Crystal & Space group & System & Functional & Remark & Result \\
\hline
MgGeN2 & R3m & - & r2SCAN & doubtful & harmonic average of the effective mass of holes over crystal directions 0.573 m_0 \\
Ni2FeCo & P4mm & +1% strain applied along the [001] axis & PBE & - & avg. transverse strain ε_T -0.337 % \\